DFT results

With r2SCAN, for the best-conducting or the mean polarisation, we obtain for LiSiSb (space group F-43m) a lowest plasmon energy for the most conductive or the average polarisation of 4.70 eV.